{"compound": "ordered PbSnSe1.5S0.5", "space_group": "I4/mmm", "method": "PET-OMAD-S (machine-learned potential)", "G_H [GPa]": 23.04, "Young's modulus (Voigt–Reuss–Hill average) [GPa]": 60.04, "maximum zone-centre vibrational frequency of the computational cell [1/cm]": 143.8, "Poisson's ratio ν_H in the Hill approximation": 0.303, "polycrystalline longitudinal sound velocity [km/s]": 3.376, "transverse elastic wave velocity in the polycrystal [km/s]": 1.796}
{"compound": "MnGaGe", "space_group": "P4/nmm", "system": "(100) surface, 7.9 Å film", "method": "GGA-PBEsol", "work function φ [eV]": 4.52}